DFT results

* Sc3Ag3Sb4 (scandium silver antimonide) [I-43d]: DFT (r2SCAN) energy of formation -0.45 eV per atom
* ThCr2Si2-type Co2Si2Sm: DFT (r2SCAN) energy of formation -0.73 eV per atom
* Co2NiIr2 intermetallic [P-1]: DFT (r2SCAN) energy of formation 0.03 eV per atom
* Gd3NOTe2 [Pnma]: DFT (r2SCAN) energy of formation -2.28 eV per atom
* Mo2P3 (molybdenum phosphide) [C2/m]: DFT (r2SCAN) energy of formation -0.54 eV per atom
* MgMnGa2 intermetallic [P4/mmm]: DFT (r2SCAN) energy of formation -0.14 eV per atom
* CsBeVSe3 (cesium beryllium vanadium selenide) [Cmcm]: r2SCAN+rVV10 energy of formation -1.12 eV per atom
* Ti5NbPt6 intermetallic [Cmmm]: DFT (r2SCAN) energy of formation -0.93 eV per atom
* IrPt4 intermetallic [I4/m]: DFT (r2SCAN) energy of formation 0.05 eV per atom
* platinic oxide (PtO2) [R-3m]: r2SCAN+rVV10 energy of formation -0.59 eV per atom [experimental value: PtO2 (phase not stated): formation enthalpy -133.3 kJ/mol]
* TiCo6Zn5 [P2/m]: DFT (r2SCAN) energy of formation -0.03 eV per atom
* NbVW6 [P4/mmm]: DFT (r2SCAN) energy of formation -0.07 eV per atom
* K3Bi2InS6 (potassium bismuth indium sulfide) [C2/m]: r2SCAN+rVV10 energy of formation -1.01 eV per atom
* HfRuAl3 intermetallic [Pm-3m]: DFT (r2SCAN) energy of formation -0.57 eV per atom
* LuAuSi (lutetium gold silicide) [P-6m2]: DFT (r2SCAN) energy of formation -0.82 eV per atom
* TlThSe2Cl [P21/m]: r2SCAN+rVV10 energy of formation -1.67 eV per atom
* LiSrGe2 [Pnma]: DFT (r2SCAN) energy of formation -0.61 eV per atom
* SrCa8Pd6 [R-3]: DFT (r2SCAN) energy of formation -0.55 eV per atom
* cesium tetraazidopalladate(II) (Cs2Pd(N3)4) [P21/c]: DFT (r2SCAN) energy of formation 0.18 eV per atom
* La2Te [I4/mmm]: r2SCAN+rVV10 energy of formation -1.24 eV per atom
* GdRhCl6 (gadolinium rhodium chloride) [C2]: r2SCAN+rVV10 energy of formation -1.75 eV per atom
* Ba6FGe2N [P21/c]: r2SCAN+rVV10 energy of formation -1.24 eV per atom
* Sc3Au2Al3 [P-62m]: DFT (r2SCAN) energy of formation -0.64 eV per atom
* Cs2CeV3F12 [R-3m]: r2SCAN+U energy of formation -3.40 eV per atom